Simulation summary

Au on Si's site next to Se on Si's site in diamond cubic Si [Fd-3m] (charge 0, spin 1/2, about Cs symmetry, nucleus: Si with 4 Si at 2.35 to 2.36 Å, 5.82 Å from the atom with the most spin, mean of 2 alike) was studied in DD-PBE0 on HSE06 geometries (remark: sensitive to the k-mesh), where its net spin on the atom (in its Voronoi cell) equals 0.015 electrons.
Within HSE06, Al incorporated on the Si sublattice paired with Be incorporated on the Si sublattice in 4H-SiC (4H polytype, charge -1, spin 1, on the hexagonal site of Si and the hexagonal site of Si, about C1 symmetry, nucleus: Si with 4 C at 1.84 to 1.90 Å, 1.87 Å from the atom with the most spin) (remark: the ground state is unsure) is found to have a net spin on the atom (in its Voronoi cell) of 0.006 electrons, a net s spin on the atom (in its PAW sphere) of -0.003 electrons, a net p spin on the atom (in its PAW sphere) of -0.005 electrons and a net d spin on the atom (in its PAW sphere) of 0.010 electrons.
Ca on Sn's site in rutile SnO2 [P42/mnm] (charge +1, spin 3/2, about Cs symmetry, nucleus: Sn with 6 O at 2.00 to 2.11 Å, 2.09 Å from the atom with the most spin) was studied in HSE06 (remark: the ground state is unsure), where its net spin on the atom (in its Voronoi cell) equals -0.014 electrons, its net s spin on the atom (in its PAW sphere) equals -0.008 electrons, its net p spin on the atom (in its PAW sphere) equals -0.016 electrons, its net d spin on the atom (in its PAW sphere) equals -0.005 electrons and its net f spin on the atom (in its PAW sphere) equals 0.003 electrons.
Sc incorporated on the Zr sublattice in monoclinic ZrO2 (charge 0, spin 1/2, about C1 symmetry, nucleus: Sc with 7 O at 2.06 to 2.35 Å, part of the defect, 2.2 Å from the atom with the most spin) was studied in DD-PBE0 on HSE06 geometries (remark: a lower, rearranged state exists), where its net spin on the atom (in its Voronoi cell) equals -0.009 electrons.
Within DD-PBE0 on HSE06 geometries, Al incorporated on the Hf sublattice paired with Ta incorporated on the Hf sublattice in HfO2 [Pca21, no. 29] (charge -1, spin 1/2, about C1 symmetry, nucleus: Hf with 7 O at 2.08 to 2.26 Å, 3.36 Å from the atom with the most spin) (remark: the electron may be partly the host's own) is found to have a net spin on the atom (in its Voronoi cell) of 0.007 electrons.
Cd on a lattice site in Ge (at the measured lattice, charge -1, spin 1/2, about Cs symmetry, nucleus: Ge with 3 Ge at 2.42 to 2.43 Å and 1 Cd at 2.51 Å, 4.15 Å from the atom with the most spin) was studied in PBEsol on HSE06 geometries (remark: probably depends on the cell's size; sensitive to the k-mesh), where its net spin on the atom (in its Voronoi cell) equals 0.006 electrons.
B on a lattice site paired with Be on a lattice site in diamond (C) (charge 0, spin 1/2, about Cs symmetry, nucleus: C with 4 C at 1.53 to 1.55 Å, 2.41 Å from the atom with the most spin, mean of 2 alike) was studied in r²SCAN on HSE06 geometries (remark: probably depends on the cell's size), where its net spin on the atom (in its Voronoi cell) equals 0.028 electrons.
Within PBEsol on HSE06 geometries, Zr on La's site next to a vacancy of O in hexagonal La2O3 [P-3m1] (charge 0, spin 1/2, on the O site with 4 La at a mean 2.39 Å, about Cs symmetry, nucleus: La with 6 O at 2.37 to 2.78 Å, 3.51 Å from the atom with the most spin, mean of 2 alike) (remark: this charge is never the stable one) is found to have a net spin on the atom (in its Voronoi cell) of 0.100 electrons.